DFT results

amorphous Si3N4, surface groups: 4.3 NH2/nm² + 4.3 NH/nm², reaction N-H* + Ru(tmm)(CO)3 → N-Ru(CO)3(tmm·H)* (Ru(tmm)(CO)3 = tricarbonyl(trimethylenemethane)ruthenium), 1.16 nm² supercell by r2SCAN+rVV10 (remark: this method missed its lab check on barriers; its edge-sharing tetrahedra may be unusually reactive; one patch of a glass that a learned potential made; the adsorbed and transition states count from slightly different forms of the surface; the reference surface relaxed to a lower form; the saddle may be that of another motion; the slab has a lower form) -> activation barrier from the adsorbed state 1.06 eV
Hf0.5Zr0.5O2 (polar orthorhombic, Pca2_1) co-doped with Y on 6.25% and Ce on 3.12% of cation sites, with charge-compensating vacancies on 1.56% of the O sublattice, zero pressure, one Zr15Hf14Y2CeO63 SQS by PBEsol (remark: not checked against measurements) -> average high-frequency dielectric constant ε_∞ 5.34
non-crystalline InGaZnO4, In atom (bonded to 4 O; to 5 O without the defect; 2.45 Å from the defect) at an O vacancy holding one H (charge -1; as H on metal; the missing O was bonded to 3 In and 1 Zn; nearest metals In at 2.1 Å, Zn at 2.3 Å, In at 2.5 Å, In at 2.8 Å and Ga at 3.0 Å) by r2SCAN (remark: not checked against measurements; a learned potential made the glass; it may ionize in a larger cell; metals trap two of the electrons, and in HSE06 such forms are almost never as stable as charge +1; includes a lasting rearrangement of the glass; without the cell's charged background, about 0.2 eV higher per unit of positive charge; with the core hole its sign may differ) -> In 1s binding energy shift without final-state effects, relative to the In average in the defect-free film 0.33 eV, initial-state chemical shift of the In 1s XPS binding energy from the same atom's defect-free value 0.32 eV
an isolated pair of neutral B and Pd atoms, lowest electronic state found, relative to the separate atoms by scalar-relativistic ωB97M-V (remark: not checked against measurements) -> interatomic potential at 0.125 Å 10507.3 eV, interatomic potential at 0.15 Å 7618.7 eV, interatomic potential at 0.2 Å 4503.8 eV, interatomic potential at 0.25 Å 2873.0 eV, interatomic potential at 0.3 Å 1890.6 eV, interatomic potential at 0.35 Å 1284.5 eV
wurtzite-structure Al0.75Sc0.25N with 16.7% of its cation sites occupied by La, (0001)-oriented film at +3% biaxial strain, single Al28Sc12La8N48 special quasirandom structure by LDA (remark: not checked against measurements) -> longitudinal sound velocity v_33^D 7.09 km s⁻¹
O_i point defect near the interface of a-HfO2 on a-In3GaZn2O8, 1.8 Å into the amorphous In3GaZn2O8 from interface 1, bonded to 1 Hf + 1 O at charge +2, bonded to 1 Hf + 2 Zn at charge -2 by HSE06 (remark: one site in one model; the glass itself may hold the carrier; its depth differs with its charge; this method missed its lab check; includes rebonding) -> configuration-coordinate difference ΔQ between the +2 and 0 charge states 17.6 amu^½ Å
amorphous oxide of In and Zn in the atomic ratio 1:3, In atom (with a share of the trapped electrons; neighbours O at 2.14, 2.19 and 2.20 Å; nearest metal Zn at 2.86 Å; 1.7 Å from the defect) at an O vacancy (charge 0; the missing O was bonded to 1 In and 3 Zn; nearest metals In at 1.7 Å, Zn at 1.8 Å, Zn at 1.9 Å, Zn at 2.3 Å and Zn at 3.4 Å) by r2SCAN (remark: not checked against measurements; a learned potential made the glass; with the core hole its sign may differ) -> In 1s binding energy shift without final-state effects, relative to the In average in the defect-free film 0.29 eV, initial-state chemical shift of the In 1s XPS binding energy from the same atom's defect-free value 0.32 eV
reaction [GaF(H2O)5]²⁺ ⇌ [GaF(OH)(H2O)4]⁺ + H⁺ in aqueous solution by ωB97M-V/SMD//B3LYP-D4 with 12 explicit outer waters (remark: this method missed its lab check; the method's mean absolute error on like measurements is 1.6 log units) -> −log₁₀ K_a (T = 25 °C) 4.2, standard reaction Gibbs energy at 25 °C 24.2 kJ/mol